When ZnCdHg3S2Te3 [Pm] is calculated with MACE-MPA-0 (machine-learned potential), the formation enthalpy is -0.3 eV per atom.
We ran rVV10 on C3H9ClSi [P21/m] (+2% biaxial strain in the (100) plane) and found that its effective mass of electrons is 0.53 m0.
We ran rev-vdW-DF2 on Sn2SeTe [Cm] (-0.5% [100] uniaxial strain) and found that its harmonic mean of the directional hole effective masses is 0.124 m0, its ΔE vs. the undeformed cell is 0.138 meV/atom and its stress along the uniaxial loading direction (positive for tension) is -0.269 GPa.
We ran MACE-MPA-0 (machine-learned potential) on Pb3SnS4 (lead tin sulfide) [Cmmm] (with the lattice vectors of Pb3SnSe4) and found that its VRH shear modulus G is 20.81 GPa, its Hill-averaged Young's modulus is 51.03 GPa, its Poisson's ratio ν_H in the Hill approximation is 0.226, its polycrystalline longitudinal elastic wave velocity v_l is 3.106 km/s, its transverse acoustic velocity v_T in polycrystalline form is 1.848 km/s and its elastic Debye temperature θ_D is 197.0 K.
We ran TASK on C14H12N2S4 [P-1] (pressure: 2 GPa) (remark: doubtful) and found that its effective mass of electrons is 2.23 m0.
When Hf3Zr3GeSi2 [P-62m] (+1.5% (11-20) biaxial strain, out-of-plane dimension fixed) is calculated with mBEEF, the density of states within about 0.2 eV of the Fermi energy is 0.560 states/eV per atom.
When CsScS2 (cesium scandium sulfide) [P63/mmc] is calculated with HSE06, the lattice parameter a is 3.878 Å, the c lattice constant is 15.84 Å, the ρ is 3.895 g/cm^3, the mean nearest-neighbor separation is 2.825 Å, the shortest Cs nearest-neighbour distance is 3.420 Å and the first-shell Cs bond distance (max.) is 3.420 Å.
We ran r2SCAN on ZnZrF6 [P-31c] and found that its volume per atom is 14 Å^3/atom.